DFT results

The reaction Hf(MeCp)2Me(OMe) → Hf(MeCp)2(OMe)* + Me* (Hf(MeCp)2Me(OMe) = methoxo(methyl)bis(methylcyclopentadienyl)hafnium) on a-Al2O3 with 7.2 F/nm² (2.22 nm² surface unit cell) was studied in r2SCAN+rVV10 (remark: a structure isn't fully relaxed; one patch of a glass that a learned potential made; the slab has a lower form), where its length of the new Hf-F bond in the product equals 2.13 Å and its length of the new C-Al bond in the product equals 1.95 Å.
The reaction [C3H2N2]H* + MoCl5 → [C3H2N2]MoCl4* + HCl at a full inhibitor layer of imidazole (bound by imidazole → C3H3N2* + ½ H2; 6.1 per nm²) on clean (110) facet of W (surface cell area 1.48 nm², p = 10 Pa) was studied in transition-state theory on rev-vdW-DF2//r2SCAN+rVV10 (remark: not checked against measurements; each molecule is taken to wait as the bound ion; with estimated vibrations), where its Arrhenius activation energy for desorption of the gaseous product at 400 °C equals 0.39 eV and its log10 k in s⁻¹ for the product desorption step at 400 °C equals 13.1.
Within transition-state theory on optB88-vdW//r2SCAN+rVV10, the reaction Ru(acac)2(CO)2 → Ru(acac)2(CO)* + CO* (Ru(acac)2(CO)2 = bis(acetylacetonato)dicarbonylruthenium) at a full inhibitor layer of acetic acid (bound by AcOH → C2H3O2* + ½ H2; 7.6 per nm²), less one molecule per cell, on clean (0001) facet of Ru (surface cell area 1.57 nm², p = 10 Pa) (remark: not checked against measurements; a higher saddle may lie on the way; from a constrained structure, not a true saddle; the inhibitors move aside, over an unknown barrier; the product can fall back, so it assumes a further step that takes 1 s; the top may be a constrained point on the way into the layer; with estimated vibrations) is found to have a log10 of net reaction events per site per second at 150 °C, disregarding competing reactions of -23.3, a log10 of net reaction events per site per second at 250 °C, disregarding competing reactions of -21.8 and a log10 of net reaction events per site per second at 350 °C, disregarding competing reactions of -20.8.
Within transition-state theory on HSE06-D3(BJ)//r2SCAN+rVV10, the reaction Hf(NEtMe)4 → HfC12H32N4(H)* (in which the surface's O-H bond parts, with what it took from the surface in brackets; Hf(NEtMe)4 = tetrakis(ethylmethylamido)hafnium) at a full inhibitor layer of trimethoxy(propyl)silane (bound by Si(nPr)(OMe)3 + H* → SiC5H13O2* + CH4O; 2.5 per nm²) on amorphous HfO2 with 6.7 OH per 100 Å² of surface (surface cell area 1.19 nm², p = 10 Pa) (remark: not checked against measurements; an unconfirmed saddle; one patch of a glass that a learned potential made; other bonds change too; the product can fall back, so it assumes a further step that takes 1 s; with estimated vibrations) is found to have a log10 of net reaction events per site per second at 250 °C, disregarding competing reactions of -23.4 and a log10 of net reaction events per site per second at 350 °C, disregarding competing reactions of -22.5.
Within transition-state theory on rev-vdW-DF2//r2SCAN+rVV10, the reaction Ru(dmbd)(CO)2* + H2 → RuH(CO)2(dmbd·H)* (and then RuC8H12O2 leaves to the gas) on Si(100)-(2×1), with one H on each dimer atom, carrying the product of Ru(dmbd)(CO)3 → Ru(dmbd)(CO)2* + CO (surface cell area 1.18 nm², p = 10 Pa) (remark: not checked against measurements; an approximate top, which may be no true saddle; an upper limit) is found to have a log10 of net reaction events per site per second at 150 °C, disregarding competing reactions of -9.5, a log10 of net reaction events per site per second at 250 °C, disregarding competing reactions of -6.7, a log10 of net reaction events per site per second at 350 °C, disregarding competing reactions of -4.8 and a log10 of net reaction events per site per second at 450 °C, disregarding competing reactions of -3.4.
The reaction Ru(PhEt)(Et-chd) → RuC16H22(H)* (in which its Ru-C bond parts, with what it took from the surface in brackets; Ru(PhEt)(Et-chd) = (1-ethyl-1,4-cyclohexadiene)(ethylbenzene)ruthenium) on (101)-oriented α-cristobalite SiO2 with surface Si–H species at an areal density of 4.9 nm⁻² (1.63 nm² surface unit cell) was studied in optB88-vdW//r2SCAN+rVV10 (remark: not checked against measurements), where its adsorbed-product state energy with respect to the isolated reactants equals -0.72 eV.
Within transition-state theory on r2SCAN+rVV10, the reaction LaCp3 → La(C5H5)2* + C5H5* (LaCp3 = tris(cyclopentadienyl)lanthanum) at a full inhibitor layer of butanethiol (bound by BuSH → C4H9S* + ½ H2; 5.6 per nm²), less one molecule per cell, on pristine TiN(100) (surface cell area 1.78 nm², p = 10 Pa) (remark: not checked against measurements; from a constrained structure, not a true saddle; the final products' energy is unknown; the reference layer relaxed to a lower form; with estimated vibrations) is found to have a log10 of net reaction events per site per second at 150 °C, disregarding competing reactions of -57.7, a log10 of net reaction events per site per second at 250 °C, disregarding competing reactions of -46.9 and a log10 of net reaction events per site per second at 350 °C, disregarding competing reactions of -39.5.
Tetrakis(dimethylamido)hafnium adsorbed on a full inhibitor layer of aniline (bound by aniline → C6H6N* + ½ H2; 3.9 per nm²), less one molecule per cell, on bare c-TaN(100) (distorted) (1.54 nm² surface unit cell) was studied in r2SCAN+rVV10 (remark: not checked against measurements; its electronic state is in doubt; the ideal slab's distortion is peculiar to this cell), where its molecular adsorption energy, E(surface + molecule) − E(surface) − E(molecule) equals -1.19 eV.